Simulation summary

Crystal & System & Theory & Remark & Result \\
\hline
rhombohedral InGaZnO4 (R3m) with B substituting for 25% of the In (3.1×10²¹ dopants per cm³) & layered Ga/Zn ordering, periodically repeated neutral impurities of Cs symmetry, r2SCAN lattice of the pure host crystal, spin-orbit coupling not included & r2SCAN & the same calculation in HSE06 missed its lab check; the host is distorted throughout the cell & calculated change in the band gap on doping (between the host-like band edges) 0.177 eV \\
CH2N(ads) → HCN(ads) + H(ads) on IrAl(110) with mixed Al/Ir termination & - & RPBE//rev-vdW-DF2 & - & activation barrier from the adsorbed reactant 1.16 eV \\